DFT results

Within r2SCAN, a complex of Zn-site Al and an interstitial F atom in indium gallium zinc oxide [P2/m] (Ga and Zn ordered in rows, charge 0, atom: Al with 5 O at 1.79 to 2.15 Å and 1 F at 1.83 Å, part of the defect) is found to have a QTAIM atomic charge of Al in the ground state of 2.53 e.
A Si dangling bond (backed by three Si, a centre of the Pb family) near the interface of SiO2 on (001) silicon (model 2) (1.2 Å into the Si from interface 2, total charge 0, reaction: Si• + H2 → Si-H + H) was studied in RPBE + transition-state theory with a kT/h prefactor (remark: one path at one site in one model; the released atom ends up bonded, not free; the same calculation in HSE06 missed its lab check), where its log10(kf/s⁻¹) with zero-point energy correction at 125 °C equals 9.7, its log10(kf/s⁻¹) with zero-point energy correction at 400 °C equals 11.2, its log10 of the backward rate constant in s⁻¹, including ZPE correction, at 125 °C equals 8.6 and its log10 of the backward rate constant in s⁻¹, including ZPE correction, at 400 °C equals 10.6.
Within transition-state theory on rev-vdW-DF2//r2SCAN+rVV10, the reaction [C5H7O2]* + HfCp2Cl2 → Cl* + [C5H7O2]Hf(C5H5)2Cl (HfCp2Cl2 = dichlorobis(cyclopentadienyl)hafnium) at a full inhibitor layer of acetylacetone (enol) (bound by Hacac + NH2* → C5H7O2* + NH3; 3.4 per nm²), less one molecule per cell, on amorphous Si3N4 with 4.3 NH2 and 4.3 NH per 100 Å² of surface (1.16 nm² slab cell, gas phase at 10 Pa) (remark: not checked against measurements; a higher saddle may lie on the way; a spectator ligand has slipped on or left its metal; from a constrained structure, not a true saddle; its edge-sharing tetrahedra may be unusually reactive; one patch of a glass that a learned potential made; the slab has a lower form; with estimated vibrations) is found to have a log10(net TOF / s⁻¹) at 150 °C, without competing reactions of -37.0, a log10(net TOF / s⁻¹) at 250 °C, without competing reactions of -30.4 and a log10(net TOF / s⁻¹) at 350 °C, without competing reactions of -25.9.
Within RPA@PBEsol//r2SCAN+rVV10, EtOH adsorbed on chlorinated monoclinic HfO2(-111), with 2.3 terminal Cl and 6.9 bridging Cl per nm² (coverage 0.76 per nm², intact) (remark: not checked against measurements) is found to have an adsorption energy (negative if bound) of -0.52 eV.
An O atom (bonded to 1 In, 1 Ga and 1 Zn at 1.79 to 2.15 Å) in amorphous In-Ga-Zn oxide (In:Ga:Zn = 2:1:1) (defect-free, quenched sample 5) was studied in LAK on r2SCAN geometries (remark: such values missed their lab check; a learned potential made the glass), where its ¹⁷O quadrupolar coupling constant C_Q equals 4.05 MHz.
Within DD-RSH-CAM, As on O's site in B-Ta2O5 [C2/c] (on the 8f site with 2 Ta neighbours at a mean 1.92 Å) (remark: a further charge may be stable; this method missed its lab check) is found to have a highest stable charge q of 5 e and a q_min (lowest stable charge state) of -1 e.
The reaction Ge-H* + BCl3 → Ge-BCl2* + HCl on Ge(100)-(2×1), with one H on each dimer atom (1.28 nm² cell) was studied in HSE06-D3(BJ)//r2SCAN+rVV10 (remark: not checked against measurements), where its final-state energy with products adsorbed, relative to reactants at infinite separation equals 0.14 eV, its reaction energy between isolated reactants and isolated products equals 0.37 eV and its desorption energy of the gaseous by-product equals 0.22 eV.
Within rev-vdW-DF2, Ti(CH3)Cl3_ad → Ti(CH3)Cl2_ad + Cl_ad on TiSi2(021) (C49 phase, Si termination, axes b > c > a) (remark: this method puts whole depositions too far uphill; the surface itself rearranges) is found to have an energy of reaction with all species adsorbed separately of -1.47 eV.
A Si atom (bonded to 1 O at 1.69 Å and 2 Ge at 2.46 to 2.47 Å; 0.0 Å from the defect's centre; at the Si0.75Ge0.25/SiO2 interface at the channel's lower face) at a Si dangling bond (backed by two Ge and one O) (charge -1; at the Si0.75Ge0.25/SiO2 interface at the channel's lower face) in a stack of HfO2/SiO2 on Si0.75Ge0.25(001) pseudomorphically strained to Si was studied in PBEsol ΔSCF on HSE06 geometries (remark: atoms' shifts narrowly missed their lab check; one small model of the interface; the alloy is an ordered stand-in; the frozen core made Si's shifts 12% too large in test molecules), where its Si 2p core-level shift (CLS) referenced to the same atom in the defect-free cell equals -1.25 eV, its initial-state term of ΔEB(Si 2p) relative to the same atom in the defect-free model equals -1.01 eV and its contribution of final-state screening to the silicon 2p XPS shift compared with the same atom without the defect equals -0.24 eV.
the neutral complex [Ge(OH)4] in water (tetrahedral, S = 0) was studied in B3LYP-D4/C-PCM with no outer waters, where its Ge–O distance to the hydroxido ligand equals 1.774 Å.
the HCOOH* fragmentation step giving HCO* + OH* on an Ru(10-11) slab was studied in harmonic transition-state theory on optB88-vdW//rev-vdW-DF2 (remark: the same calculation in rev-vdW-DF2 missed its lab check on barriers), where its log10 of the rate constant of the forward reaction in s⁻¹ at 200 °C equals 11.6, its log10 of the rate constant of the forward reaction in s⁻¹ at 300 °C equals 12.0, its log10 of the rate constant of the forward reaction in s⁻¹ at 400 °C equals 12.2, its log10 of the reverse rate coefficient in s⁻¹ per surface site at 300 °C, for unit coverages of the reacting species equals 1.4 and its log10 of the probability of reaction per surface impingement from the gas at 300 °C equals 0.0.
Mo on an outer site of N in free-standing monolayer MoSi2N4 was studied in dielectric-dependent range-separated hybrid r2SCAN, where its lowest-energy charge state for a mid-gap Fermi level equals 0.00 e, its highest accessible stable charge state q equals 0.00 e and its q_min (stable charge states) equals -1 e.
a free-standing wurtzite (P6_3mc) AlN(0001) slab with 4 cation layers (2×2 slab model with a 33 Å² cross section, F⁻/H⁺ added to the positive/negative side, 3 per side) was studied in LDA on r2SCAN+rVV10 geometries (remark: not checked against measurements; rough, as the bare film leaves this phase), where its reaction energy relative to the bare film per pair of charges added to the surfaces, with uptake of HF (negative if favorable) equals -3.233 eV.
Within RPBE + defect scattering theory, Sn on Ni's site in NiSi [Pnma] (remark: not checked against measurements; may not be converged with the cell's size) is found to have a direction-averaged residual resistivity per atomic percent in the dilute limit of 14.4 μΩ cm per at.%.
Zn-site Ga in zinc monoxide was studied in r2SCAN, where its Bader charge of the Ga atom in charge state +1 equals 1.92 e.
gaseous WCl5(OH) was studied in PBE0-D3(BJ), where its molecular dipole equals 1.90 D, its HOMO level equals -8.92 eV, its calculated HOMO–LUMO gap equals 3.94 eV, its vibrational zero-point energy equals 52.9 kJ/mol, its entropy at 298 K and standard pressure equals 439 J/(mol K) and its harmonic frequency of the mode with the highest IR intensity equals 583 1/cm.